Simulation summary

* adsorbate-free NiAl(110), ordered monolayer of the phosphonic acid C11H25O3P (R-PO(OH)2 → RPO3H* + ½ H2, R = undecyl), molecular coverage 3.46 nm⁻², 2 per periodic cell: r2SCAN+rVV10 on rev-vdW-DF2 geometries (remark: this kind of calculation missed its lab check; such changes were mostly too negative) WF shift vs. uncoated substrate -1.78 eV
* bare Pt(111), ordered monolayer of the amine C4H11N (R-NH2 → RNH2*, R = butyl), 5 molecules per nm², 1 per cell: rev-vdW-DF2 (remark: this kind of calculation missed its lab check; such changes were mostly too negative) WF shift vs. uncoated substrate -3.66 eV